Calculated properties

[DFT (PBEsol)] Ti6AuGa5 [#71], tungsten atom occupying a titanium lattice site (next to 2 Au, 6 Ga and 4 Ti), substituted fraction x = 1/18: substitution energy E_sub = 1.13 eV
[r2SCAN+SOC] MgYCu2 [Fm-3m], Sc substituting for Y, 1 in 8 (remark: doubtful: it includes the strain energy of another functional's geometry): substitution energy E_sub = -0.06 eV
[DFT-LDA] cation-ordered rock-salt Li3NbO4, aluminum atom occupying a niobium lattice site, substituted fraction x = 1/4 (remark: doubtful: it includes the strain energy of another functional's geometry): substitution energy E_sub = 4.92 eV
[HSE06 hybrid DFT] Zr2Co12P7 [#174], scandium atom occupying a zirconium lattice site (18-fold site), substituted fraction x = 1/4 (remark: doubtful: it includes the strain energy of another functional's geometry): substitution energy E_sub = 0.20 eV
[r2SCAN+rVV10] Pd2Bi [#189], silver atom occupying a palladium lattice site (13-fold site), substituted fraction x = 1/18 (remark: doubtful: it includes the strain energy of another functional's geometry): substitution energy E_sub = 0.59 eV
[DFT (PBEsol)] V3S4 [#176], carbon atom occupying a sulfur lattice site (4-fold site), substituted fraction x = 1/16: substitution energy E_sub = 3.35 eV
[r2SCAN+rVV10] ordered Hg0.5Zn0.5S0.75Se0.25 [#8], iodine atom occupying a selenium lattice site, substituted fraction x = 1/4 (remark: doubtful: it includes the strain energy of another functional's geometry): substitution energy E_sub = 1.03 eV
[r2SCAN+SOC] Ti2Rh [I4/mmm], Ca substituting for Rh, 1 in 9: substitution energy E_sub = 4.87 eV